r²SCAN, with independent particles gives Heusler ScNi2Sn (Fm-3m) a film's extinction coefficient k at 365 nm of 2.11 and a film's refractive index n at 365 nm of 3.02.

r²SCAN, with independent particles gives La2TcFeSi2 (P-4m2) a film's extinction coefficient k at 365 nm of 2.54 and a film's refractive index n at 365 nm of 2.53.

r²SCAN+rVV10, with independent particles predicts that K5Hg2Te5 (C2/m) has a film's extinction coefficient k at 365 nm of 0.72 and a film's refractive index n at 365 nm of 2.39.

r²SCAN, with independent particles predicts that Ti3AsN (Cmcm) has a film's extinction coefficient k at 365 nm of 2.13 and a film's refractive index n at 365 nm of 2.15.

r²SCAN+rVV10, with independent particles predicts that TlLa4Te3 (Pm-3m) has a film's extinction coefficient k at 365 nm of 1.02 and a film's refractive index n at 365 nm of 2.58.

r²SCAN with the gap of HSE06, with independent particles gives lanthanum oxyorthosilicate (La2SiO5) (P21/c) a film's extinction coefficient k at 365 nm of 0.00 and a film's refractive index n at 365 nm of 1.92.

r²SCAN, with independent particles gives Y6Al3O (Cmc21) a film's extinction coefficient k at 365 nm of 2.07 and a film's refractive index n at 365 nm of 1.87.

r²SCAN, with independent particles predicts that LiTi4N5 (C2/m) has a film's extinction coefficient k at 365 nm of 1.42 and a film's refractive index n at 365 nm of 2.89.